When a neutral vacancy on the Al sublattice (VAl) in ZnAlPS [R3m] (under aluminum-rich conditions) is calculated with DFT (r2SCAN), the unrelaxed formation energy E_f is 5.68 eV and the ΔM_net is 1 μ_B.
When a neutral O vacancy in Li2TaNbO6 [P4mm] (site 1a at 0 0 0.71, O-rich) is calculated with DFT (r2SCAN) (remark: Another defect let the crystal relax to a form that is 6 meV per atom lower, so the crystal is unstable at 0 K, and these numbers are for the undistorted form), the unrelaxed formation energy E_f is 6.49 eV.